intermetallic TiMo3(010) [Cmmm, #65], d_slab = 4.5 Å; HSEsol (remark: doubtful); density of states within about 0.2 eV of the Fermi energy 0.836 states/eV per atom